Computed values

compound  symmetry  case  theory  remark  E_f [eV]
Ca5MnP4  Cm  neutral Mn-on-Ca antisite defect (site 3 of 5), relative to the pure elements, supercell of 30 atoms  HSE06  not the ground state; doubtful: it includes the strain energy of another functional's geometry  2.0
Ga4AlAs2Sb3  Cm  neutral vacancy on the Sb sublattice (next to 4 Ga), relative to the pure elements, supercell of 30 atoms  PBEsol  -  2.8
Ba2TaRuO6  P4/mmm  neutral C interstitial, 30-atom cell, from the pure elements  r2SCAN  -  3.2
NiCN2 (nickel carbodiimide)  Cmcm  neutral C-on-N antisite defect, relative to the pure elements, supercell of 32 atoms  HSE06  doubtful: it includes the strain energy of another functional's geometry  3.3
Ga6AlPAs6  R3m  neutral Al interstitial, relative to the pure elements, supercell of 42 atoms  r2SCAN  -  3.8
Ta3NbC2N2  P3m1  neutral vacancy on the Nb sublattice, relative to the pure elements, supercell of 32 atoms  LDA  doubtful: it includes the strain energy of another functional's geometry  3.9
Cu14ZnGe  Amm2  neutral vacancy on the Cu sublattice (site 3 of 7), relative to the pure elements, supercell of 48 atoms  PBEsol  -  1.2
InCr3VTe8  R3m  neutral vacancy on the Te sublattice (next to 3 Cr), relative to the pure elements, supercell of 26 atoms  r2SCAN  -  1.7
Ca2Pt7GaP3  I-4m2  neutral Ga-on-Pt antisite defect (site 1 of 4), relative to the pure elements, supercell of 26 atoms  r2SCAN-L  doubtful: it includes the strain energy of another functional's geometry  0.9
VTaO4  P2/c  neutral vacancy on the vanadium sublattice, relative to the pure elements, supercell of 24 atoms  r2SCAN  -  5.2
InAl3PAs3  P3m1  neutral As vacancy (site 2 of 3), 32-atom cell, from the pure elements  SCAN+rVV10  doubtful: it includes the strain energy of another functional's geometry  4.3
ScPtNiSn  F-43m  neutral Sn-on-Pt antisite defect, relative to the pure elements, supercell of 32 atoms  PBEsol  -  2.4